Formula; System; Theory; Remark; Result
bare Cu(100) slab; "C atom (in C2H6Al; bonded to 3 H and Al) of the adsorbed product of the step AlMe3 → AlMe2* + Me*, surface concentration Γ = 0.99 nm⁻²"; PBEsol ΔSCF on r2SCAN+rVV10 geometries; "not checked against measurements; the product may have lower forms"; core-level C 1s binding-energy shift (relative to C bonded to 3 H and Al in gaseous AlMe3, after adding the adsorbate-free surface's work function) -1.50 eV
4-atom Pt cluster on the β-Si3N4(10-10) surface terminated by 4.5 NH2 and 4.5 NH per nm²; most stable cluster geometry obtained, surface reaction not included; HSE06+D3(BJ)//r2SCAN+rVV10; "the same calculation in r2SCAN+rVV10 missed its lab check; rests on an intact structure that is metastable against reacting with the surface; the flat form isn't level"; "binding energy per atom against free atoms (positive if bound) 3.77 eV; energy to split into adsorbed clusters of 2 and 2 atoms 3.11 eV"